Calculated properties

formula, symmetry, system, theory, result
SnGe4SSe4 (11-20) surface, R3m, 3.9 Å thick layer, HSE06, ⟨d_NN⟩ 2.537 Å; geometric slab thickness excluding atomic radii 2.182 Å; closest atom–atom distance 2.514 Å
Ta4W4Mo3 (110) surface, C2/m, 8.9 Å thick layer, r²SCAN, ⟨d_NN⟩ 2.663 Å; geometric slab thickness excluding atomic radii 8.010 Å; closest atom–atom distance 2.573 Å
ZnGa4Al5 (110) surface, P2/m, 4.1 Å thick layer, GGA-PBEsol, ⟨d_NN⟩ 2.591 Å; geometric slab thickness excluding atomic radii 3.760 Å; closest atom–atom distance 2.517 Å
TiMoAl2 (010) surface, Imm2, 6.3 Å thick layer, r²SCAN, ⟨d_NN⟩ 2.647 Å; geometric slab thickness excluding atomic radii 4.492 Å; closest atom–atom distance 2.513 Å
Bi2SSeI2, Pm, "ultrathin sheet, number of layers: 2", HSE06+D3, ⟨d_NN⟩ 2.874 Å; distance between the outermost atomic planes 10.95 Å; average interlayer spacing 7.025 Å
4H hexagonal Ag (11-20) surface, -, 7.2 Å thick layer, r²SCAN, ⟨d_NN⟩ 2.807 Å; geometric slab thickness excluding atomic radii 5.609 Å; closest atom–atom distance 2.789 Å
La6ZnIn5, Cmmm, "(010) surface, 16.4 Å film", GGA-PBEsol, ⟨d_NN⟩ 3.299 Å; geometric slab thickness excluding atomic radii 13.92 Å; closest atom–atom distance 3.190 Å
CsLiCdO2, P-1, "(010) surface, 11.2 Å film", HSE06, ⟨d_NN⟩ 2.229 Å; geometric slab thickness excluding atomic radii 9.872 Å; closest atom–atom distance 1.920 Å
NiCu8Ga6 (0001) surface, R-3, 9.9 Å thick layer, r²SCAN, ⟨d_NN⟩ 2.405 Å; geometric slab thickness excluding atomic radii 7.681 Å; closest atom–atom distance 2.355 Å
Sc4RhInGa2 (11-20) surface, R-3m, 4.7 Å thick layer, r²SCAN, ⟨d_NN⟩ 2.737 Å; geometric slab thickness excluding atomic radii 2.809 Å; closest atom–atom distance 2.556 Å
tetragonal CsReO4 (001) surface, I4_1/amd, 11.0 Å thick layer, r²SCAN, ⟨d_NN⟩ 1.965 Å; geometric slab thickness excluding atomic radii 9.304 Å; closest atom–atom distance 1.737 Å
V, -, "(111)-oriented slab, thickness ~8 Å, Ta replacing the outermost V atoms", GGA-PBEsol, ⟨d_NN⟩ 2.489 Å; distance between the outermost atomic planes 6.668 Å; nearest-neighbour separation between a substitutional atom and the host film 2.518 Å
NiGaO3, -, "(001)-oriented slab, ~9 Å thick ({0001} of the parent hexagonal lattice), outermost Ga replaced by Sc", GGA-PBEsol, ⟨d_NN⟩ 1.892 Å; distance between the outermost atomic planes 6.832 Å; nearest-neighbour separation between a substitutional atom and the host film 1.979 Å
V4Rh5 (100) surface, I4/mmm, 8.0 Å thick layer, r²SCAN, ⟨d_NN⟩ 2.466 Å; geometric slab thickness excluding atomic radii 6.617 Å; closest atom–atom distance 2.314 Å
ZnInAsSe, R3m, "(11-20) surface, 12.5 Å film", HSE06, ⟨d_NN⟩ 2.493 Å; geometric slab thickness excluding atomic radii 11.33 Å; closest atom–atom distance 2.436 Å
Ti4SnTe8 (001) surface, F-43m, 5.6 Å thick layer, GGA-PBEsol, ⟨d_NN⟩ 2.738 Å; geometric slab thickness excluding atomic radii 3.386 Å; closest atom–atom distance 2.678 Å